DFT results

According to DFT-PBEsol, Ag2Ir2Ca3SrN2 in Cmmm has an electronic DOS in a window of about ±0.4 eV centered on the Fermi energy of 0.379 states/eV per atom and an energy relative to the ordered Fmmm structure of -9.587 meV per atom.

At the HSE12s level, Pb3SnZn2Rh8Fe2 in I4/mmm (uniaxially strained by -1.6% along [001]) (remark: doubtful: the cells may be in different spin or electronic states, so their differences needn't come from the stated change) shows an electronic DOS in a window of about ±0.4 eV centered on the Fermi energy of 0.237 states/eV per atom, a spin polarization near EF of -4.08 % and a largest local spin magnetic moment μ_spin of 3.637 Bohr magnetons.